Simulation summary

## wurtzite GaN, pair made of H at an interstitial site and Si on the Ga site, charge 0, Cs symmetry, local vibrational mode: the 3rd highest of 11
r²SCAN results
mode kinetic energy fraction on the defect H: 0.94
fraction of the mode's kinetic energy on one N atom 1.82 Å from the defect Si atom: 0.03
tilt of the defect H atom's oscillation direction away from the c-axis: 17 degrees

## monoclinic HfO₂ (P2₁/c), pair made of the O self-interstitial and H at an interstitial site, charge -1, C1 symmetry, local vibrational mode: the 3rd highest of 3, a bend or wag of H across its bond to O
r²SCAN results
remark: may lie within the host's longitudinal optical band
mode kinetic energy fraction on the defect H: 0.80
mode kinetic energy fraction on the defect O: 0.11